DFT results

formula; symmetry; system; functional; electron affinity (EA) [eV]
CsGaBiH; P3m1, no. 156; (11-20) surface, 13.6 Å thick; PBEsol; 2.59
zirconium trisulphide (ZrS3); P21/m, no. 11; isolated sheet, 2 ML; r2SCAN+D3(BJ); 4.79
Mg2SeTe; I-42d; (110) surface, 13.1 Å film; r2SCAN; 3.07
Al2PN; Cm, no. 8; (010) surface, 15.6 Å thick; HSE06@PBE; 2.82